When tetragonal BaRhGe3 (I4mm) is calculated with r2SCAN, the nearest neighbours (Rh–Ge) is 2.50 Å and the nearest neighbours (Ba–Ge) is 3.35 Å.
When tetragonal Ir2PtB2 (I4/mmm) is calculated with r2SCAN, the colour CIELAB (L*) is 83, the colour CIELAB (a*) is -1, the colour CIELAB (b*) is 9 and the colour CIELAB (C*) is 9.
When tetragonal Zr2Ni4AlSi3 (P-4m2) is calculated with r2SCAN, the field gradient Vzz (Zr) is 4.88 ×10²¹ V/m², the field gradient's asymmetry (Zr) is 0.65, the quadrupole coupling size (Zr) is 20.7 MHz, the highest NQR line (Zr) is 5.82 MHz, the field gradient Vzz (Al) is -1.16 ×10²¹ V/m² and the field gradient's asymmetry (Al) is 0.00.
We ran r2SCAN on 99Ru Mössbauer spectroscopy of tetragonal Y2RuF2 (I4/mmm) and found that its isomer shift against Ru metal (Ru) is -0.04 mm/s, its quadrupole coupling (Ru) is 0.92 mm/s, its field gradient Vzz (Ru) is 11.9 ×10²¹ V/m² and its field gradient's asymmetry (Ru) is 0.00.
When LaMg3Al2 (Immm) is calculated with r2SCAN, the calculated band gap is 0.00 eV.
We ran r2SCAN on tetragonal Pd5ZnSi (P4/mmm) and found that its resistivity times mean free path along worst axis is 13.6 ×10⁻¹⁶ Ω m².
We ran r2SCAN on orthorhombic Y2Pd5Pt5 (Pmmm) and found that its states at Fermi level with spin-orbit coupling is 0.76 per eV per atom.
We ran r2SCAN on orthorhombic Rh4SnAs3 (Imm2) and found that its states at Fermi level with spin-orbit coupling is 0.36 per eV per atom.
When monoclinic Hf2FeP (P21/m) is calculated with r2SCAN, the elastic constant (C44) is 124 GPa, the elastic constant (C55) is 86.4 GPa, the elastic constant (C66) is 109 GPa, the elastic constant (C15) is -13.9 GPa, the elastic constant (C25) is 11.9 GPa and the elastic constant (C35) is -8.6 GPa.
We ran r2SCAN on cubic Fe2WGa (Fm-3m) and found that its interband ε2 (0.5 eV) is 41, its interband ε2 (0.75 eV) is 26, its interband ε2 (1 eV) is 28, its interband ε2 (1.25 eV) is 29, its interband ε2 (1.5 eV) is 27 and its interband ε2 (2 eV) is 23.
When rhombohedral Hf2VIr3 (R-3m) is calculated with r2SCAN, the electrons per atom (filled shells, Hf 5d) is 3.0, the band centre from the Fermi level (filled shells, Hf 5d) is -2.98 eV, the electrons per atom (filled shells, V 3d) is 3.9, the band centre from the Fermi level (filled shells, V 3d) is -2.58 eV, the electrons per atom (filled shells, Ir 5d) is 7.9 and the band centre from the Fermi level (filled shells, Ir 5d) is -3.78 eV.
We ran r2SCAN on monoclinic LaY3Sc (C2/c) and found that its energy of formation is 0.09 eV/atom.
We ran r2SCAN on Ni6Ir2Si (C2/m) and found that its electrons per atom (filled shells, Ni 3d) is 8.8, its band centre from the Fermi level (filled shells, Ni 3d) is -2.17 eV, its electrons per atom (filled shells, Ir 5d) is 8.1, its band centre from the Fermi level (filled shells, Ir 5d) is -3.61 eV, its electrons per atom (filled shells, Si 3p) is 2.9 and its band centre from the Fermi level (filled shells, Si 3p) is -5.43 eV.
We ran r2SCAN on tetragonal FeNiRh2 (P4/mmm) and found that its electrons per atom (filled shells, Fe 3d) is 6.5, its band centre from the Fermi level (filled shells, Fe 3d) is -3.40 eV, its electrons per atom (filled shells, Ni 3d) is 8.7, its band centre from the Fermi level (filled shells, Ni 3d) is -1.94 eV, its electrons per atom (filled shells, Rh 4d) is 8.3 and its band centre from the Fermi level (filled shells, Rh 4d) is -2.73 eV.
We ran r²SCAN+rVV10 on monoclinic Rb2YPuSe4 (P2/m) and found that its electron mass (along b) is 3.7 m_e.
When tetragonal SrRuRhAs2 (I-4m2) is calculated with r2SCAN, the mean Bader basin volume (Sr) is 19.2 Å³, the mean Bader basin volume (Ru) is 18.4 Å³, the mean Bader basin volume (Rh) is 18.5 Å³ and the mean Bader basin volume (As) is 22.1 Å³.